* CaTi2O4 (space group Cmcm): r²SCAN+DMFT on the frontier bands at 600 K, paramagnetic gap of the paramagnet by DMFT on the frontier bands 1.8 eV, lasting local moment by DMFT on the frontier bands 1 μB
* Ba3ZrMo2O9 (space group No. 5), bands: r2scan, kelvin: 600: r²SCAN+DMFT on the frontier bands at 600 K, paramagnetic gap of the paramagnet by DMFT on the frontier bands 0.0 eV, lasting local moment by DMFT on the frontier bands 1 μB